ZnO (P63mc) with Sb on 6.25% of the Zn sites (2.6×10²¹ cm⁻³) (periodic array of neutral dopants, at the undoped r2SCAN lattice, a competing form, site symmetry 3m) was studied in r2SCAN meta-GGA (remark: not checked against measurements), where its energy relative to the preferred form with site symmetry 1 equals 0.21 eV, its ⟨dNN⟩ around Sb equals 2.162 Å, its distance from Sb to its closest neighboring atom equals 2.103 Å, its max. Sb NN distance equals 2.337 Å and its Sb displacement from the substitutional site equals 0.18 Å.